First-principles data

Formula	Symmetry	Theory	Remark	m_h* (harmonic average over directions) [mₑ]
LaNiO6Cl	P312	r²SCAN+rVV10	not the ground state; doubtful	4.196